Simulation summary

With DFT (r2SCAN), we obtain for F at the Σ9 (114)[1-10] symmetric tilt grain boundary in bcc Mo (substituting for Mo 1.4 Å from the boundary plane, one solute atom per 0.84 nm²) (remark: this method missed its lab check; the solute relaxes over 1 Å off that site) a segregation energy from a substitutional site in bulk Mo (negative if bound) of -1.79 eV.